{"formula": "(112̄0)-oriented trigonal Co₂PtTe₆ surface", "sg": "P3̄1m", "case": "6.7 Å thick layer", "xc": "HSE06", "remark": "doubtful", "density of states within about 0.2 eV of the Fermi energy [states/eV per atom]": 0.320}
{"formula": "tetragonal Ag₂La₃Zn", "sg": "P4/mmm", "xc": "LDA", "density of states within about 0.2 eV of the Fermi energy [states/eV per atom]": 1.049}
{"formula": "Ba2LuWO6", "sg": "Fm-3m", "case": "(110) surface, 11.7 Å film", "xc": "HISS", "density of states within about 0.2 eV of the Fermi energy [states/eV per atom]": 0.234}
{"formula": "Ti6ZnAs2", "sg": "P-62m", "xc": "PBEsol", "density of states within about 0.2 eV of the Fermi energy [states/eV per atom]": 0.697, "G_Hill [GPa]": 79.01, "Young's modulus (Voigt–Reuss–Hill average) [GPa]": 200.1, "elastic tensor component C11 [GPa]": 254.8, "elastic tensor component C12 [GPa]": 99.64, "elastic tensor component C13 [GPa]": 97.22}
{"formula": "Ag4Cu", "sg": "Pmmm", "xc": "HSE06", "density of states within about 0.2 eV of the Fermi energy [states/eV per atom]": 0.221}
{"formula": "Zr5Cu2Al", "sg": "I4/mmm", "case": "(100) surface, 10.7 Å film", "xc": "r2SCAN+D3(BJ)-ATM+SOC", "density of states within about 0.2 eV of the Fermi energy [states/eV per atom]": 0.993}
{"formula": "lead dioxide (PbO₂)", "case": "(010) thin film, thickness of about 15 Å, with substitution of the outermost O by S", "xc": "r2SCAN", "density of states within about 0.2 eV of the Fermi energy [states/eV per atom]": 0.110}
{"formula": "hexagonal hafnium digermanide (HfGe₂)", "sg": "P6₂22", "case": "(0001) face, 7.0 Å thick layer", "xc": "r2SCAN+SOC", "remark": "doubtful", "density of states within about 0.2 eV of the Fermi energy [states/eV per atom]": 0.623}
{"formula": "(001)-oriented orthorhombic Rh₃W surface", "sg": "Pmmn", "case": "9.5 Å thick layer", "xc": "HSEsol", "density of states within about 0.2 eV of the Fermi energy [states/eV per atom]": 0.657}
{"formula": "tetragonal RhTa₈", "sg": "I4/mmm", "xc": "r2SCAN", "density of states within about 0.2 eV of the Fermi energy [states/eV per atom]": 0.840}
{"formula": "GaIn₂Mg₃", "case": "(010) thin film, film thickness ca. 14 Å, Miller indices {110} referred to the underlying tetragonal lattice", "xc": "TM", "remark": "doubtful", "density of states within about 0.2 eV of the Fermi energy [states/eV per atom]": 0.410}
{"formula": "tetragonal Ag₄Au₄Pt", "sg": "I4/mmm", "xc": "r2SCAN+D3(BJ)-ATM", "density of states within about 0.2 eV of the Fermi energy [states/eV per atom]": 0.254}
{"formula": "(112̄0)-oriented trigonal CoCu₂Ni₃ surface", "sg": "P3m1", "case": "7.4 Å thick layer", "xc": "r2SCAN", "density of states within about 0.2 eV of the Fermi energy [states/eV per atom]": 0.741, "spin polarization near E_F [%]": -57.94, "maximum atom-resolved spin moment [μB]": 2.102}
{"formula": "(100)-oriented orthorhombic AsMgPd₂ surface", "sg": "Cmcm", "case": "8.3 Å thick layer", "xc": "r2SCAN", "density of states within about 0.2 eV of the Fermi energy [states/eV per atom]": 0.372}
{"formula": "Bi₂PdSn₃Sr₃", "case": "(101̄0) thin film, film thickness ~14 Å, plane indexed on the ordered lattice", "xc": "PBEsol", "density of states within about 0.2 eV of the Fermi energy [states/eV per atom]": 0.353}
{"formula": "HfZrCSi", "sg": "P4/mmm", "case": "(110) surface, 5.0 Å film", "xc": "r2SCAN+SOC", "density of states within about 0.2 eV of the Fermi energy [states/eV per atom]": 0.203}
{"formula": "monoclinic Nb₂PtS₈Sn", "sg": "Pm", "case": "isolated sheet, N = 2 layers", "xc": "r2SCAN", "density of states within about 0.2 eV of the Fermi energy [states/eV per atom]": 0.332}
{"formula": "(110)-oriented tetragonal Fe₂MgSc₃ surface", "sg": "P4/mmm", "case": "11.0 Å thick layer", "xc": "HSE06", "density of states within about 0.2 eV of the Fermi energy [states/eV per atom]": 0.379, "spin polarization near E_F [%]": 51.94, "maximum atom-resolved spin moment [μB]": 3.128}
{"formula": "Ba4PdAu", "sg": "C2/c", "case": "(001) surface, 9.5 Å film", "xc": "PBEsol", "density of states within about 0.2 eV of the Fermi energy [states/eV per atom]": 0.909}
{"formula": "(0001)-oriented hexagonal Au₂Bi₃ surface", "sg": "P6₃/mmc", "case": "20.0 Å thick layer", "xc": "r2SCAN", "density of states within about 0.2 eV of the Fermi energy [states/eV per atom]": 0.485}
{"formula": "tetragonal manganese disilicide (MnSi₂)", "sg": "I4/mmm", "case": "(001) face, 14.6 Å thick layer", "xc": "BLYP+SOC", "density of states within about 0.2 eV of the Fermi energy [states/eV per atom]": 0.517, "maximum atom-resolved spin moment [μB]": 0.921, "maximum on-site orbital magnetic moment (absolute value) [μB]": 0.001}
{"formula": "Al₂GaV₅", "case": "(100) thin film, ~9 Å thick ({110} of the parent tetragonal lattice), outermost Al replaced by In", "xc": "LDA", "density of states within about 0.2 eV of the Fermi energy [states/eV per atom]": 0.901}
{"formula": "(110)-oriented tetragonal Ir₂VZn surface", "sg": "P4/mmm", "case": "5.9 Å thick layer", "xc": "PBEsol", "remark": "doubtful", "density of states within about 0.2 eV of the Fermi energy [states/eV per atom]": 0.831}
{"formula": "RbO2F2", "sg": "C2/m", "xc": "HSE06", "density of states within about 0.2 eV of the Fermi energy [states/eV per atom]": 0.595}
{"formula": "rhombohedral Co₂FeNi", "sg": "R3m", "xc": "BLYP", "density of states within about 0.2 eV of the Fermi energy [states/eV per atom]": 0.950, "avg. Fermi velocity v_F [10⁵ m/s]": 2.968, "spin polarization near E_F [%]": -63.18, "maximum atom-resolved spin moment [μB]": 2.492}
{"formula": "(101̄1)-oriented diyttrium carbide electride surface", "sg": "R3̄m", "case": "12.2 Å thick layer", "xc": "MS-B86bl", "density of states within about 0.2 eV of the Fermi energy [states/eV per atom]": 0.854}
{"formula": "tetragonal MnNb₄Ta₃", "sg": "P4/mmm", "xc": "HSE06", "remark": "doubtful: the cells may be in different spin or electronic states, so their differences needn't come from the stated change", "density of states within about 0.2 eV of the Fermi energy [states/eV per atom]": 0.911}
{"formula": "(001)-oriented monoclinic Au₂Pd₆Pt surface", "sg": "C2/m", "case": "15.8 Å thick layer", "xc": "HSE06", "density of states within about 0.2 eV of the Fermi energy [states/eV per atom]": 0.978}
{"formula": "tetragonal RuSiY", "sg": "P4/nmm", "xc": "HISS", "density of states within about 0.2 eV of the Fermi energy [states/eV per atom]": 0.463}
{"formula": "(101̄0)-oriented hexagonal CoFe₃Ta₂ surface", "sg": "P6₃/mmc", "case": "8.1 Å thick layer", "xc": "HSE06", "density of states within about 0.2 eV of the Fermi energy [states/eV per atom]": 0.473, "spin polarization near E_F [%]": -17.09, "maximum atom-resolved spin moment [μB]": 3.331}
{"formula": "Hf4ZrC2N3", "sg": "C2/m", "case": "(110) surface, 9.1 Å film", "xc": "r2SCAN", "density of states within about 0.2 eV of the Fermi energy [states/eV per atom]": 0.322}
{"formula": "orthorhombic In₂LaRh", "sg": "Cmcm", "xc": "HSE06", "density of states within about 0.2 eV of the Fermi energy [states/eV per atom]": 0.338}